1. Au₄PdSc in C2/m, no. 12, (010) facet, 4.3-Å-thick slab: GGA-PBEsol surface energy γ 1.38 J/m²
2. Fr3IrF6 in Fm-3m, (110) surface, 6.8 Å film: r²SCAN (remark: doubtful: the cells may differ in a second way, such as a distortion that only some of them made, so their differences needn't come from the stated change) surface energy γ 0.19 J/m²
3. Pd₄PtTa₂ in C2/m, no. 12, (100) facet, 8.9-Å-thick slab: GGA-PBEsol surface energy γ 2.39 J/m²
4. CoPd₂ in Immm, no. 71, (001) facet, 16.2-Å-thick slab: PBEsol+SOC surface energy γ 2.09 J/m²
5. Ta3W2Mo in P2/m, (100) surface, 5.6 Å film: r²SCAN surface energy γ 3.40 J/m²
6. Zr5Fe4Co in P4/mmm, (110) surface, 8.9 Å film: HSE06 (remark: doubtful: it includes the strain energy of another functional's geometry) surface energy γ 1.76 J/m²
7. CoNiPd in C2/m, no. 12, (100) facet, 5.3-Å-thick slab: r2SCAN+rVV10 surface energy γ 2.18 J/m²
8. TiV₂ in I4/mmm, no. 139, (110) facet, 4.3-Å-thick slab: GGA-PBEsol surface energy γ 2.34 J/m²